First-principles data

According to HSE06 ΔSCF on r2SCAN+rVV10 geometries, a surface Zr atom (bonded to 6 O, and to N of the adsorbate; 1.0 Å below the adsorbate-free surface's top heavy atom) beside the adsorbed product of the step O-H* + Hf(NMe2)4 → O-Hf(NMe2)3* + HNMe2 on OH-terminated m-ZrO2(001) (7.5 bridging OH nm⁻²) (surface concentration Γ = 0.93 nm⁻²) (remark: its lab check passed, but had no case like this; its calibration, in a metal, may not carry over; the product may have lower forms; less sure for a transition metal in a compound) has a binding energy E_b of the zirconium 3d5/2 level with respect to the vacuum level of the surface without adsorbates (calibrated to one measured line) of 186.54 eV.